Computed values

* W-Ru compound WRu$_{3}$ (P6$_{3}$/mmc): r²SCAN K$_{0}$ 334 GPa
* alpha-nickel(II) sulfide (P6$_{3}$/mmc), lithium interstitial defect: r²SCAN (remark: with one Ni atom pushed out of its site, with the framework broken) binding energy of a single interstitial Li atom -0.04 eV
* rubidium silver mercury chloride (Rb$_{2}$AgHg$_{2}$Cl$_{8}$) (C2/m): r²SCAN+rVV10 Wulff shape elongation 1.139, flatness of the Wulff construction 1.12, dominant facet family's share of the equilibrium crystal shape (ECS) area 29 %, ⟨γ⟩_Wulff 0.21 J m⁻², ΔE$_{f}$ (5 nm particle) -1.225 eV atom⁻¹, Wadell sphericity of the Wulff polyhedron 0.92
* potassium iron fluoride (K$_{2}$FeF$_{6}$) (I4/mmm): r²SCAN+U (remark: the magnetic order is undecided) total magnetic moment per atom 0.44 μB per atom
* DyPt4In4 (P63/mmc): r²SCAN K$_{0}$ 133 GPa
* Ni2NbIn (Fm-3m), (110) surface: RPBE CO adsorption energy (RPBE) -1.67 eV
* hafnium titanium nitride (HfTi$_{4}$N$_{5}$) (I4/m), (0 0 1) slab, slab: large: r²SCAN DFT-r2SCAN CO adsorption energy -0.768 eV
* Ti$_{3}$MgLa$_{2}$Ba$_{2}$O$_{12}$ (R$\bar{3}$m): r²SCAN high-frequency dielectric constant ε$_{∞}$ (r2SCAN) 5.32
* BiGaSe3 (Pm): HSE06+D3 ΔH$_{f}$ -0.51 eV atom⁻¹
* Ba-Au-In compound BaAu$_{3}$In$_{3}$ (Pmmn): r²SCAN+rVV10 total magnetic moment per atom 0.00 μB per atom
* yttrium copper telluride (YCu$_{2}$Te$_{3}$) (C2/m): r²SCAN+rVV10 K$_{0}$ 38 GPa
* Mn-Ni-Ga compound MnNi$_{3}$Ga (C2/c): r²SCAN Wulff shape elongation 1.07, flatness of the Wulff construction 1.01, ⟨γ⟩_Wulff 1.92 J m⁻², ΔE$_{f}$ (5 nm particle) -0.101 eV atom⁻¹, Wadell sphericity of the Wulff polyhedron 0.94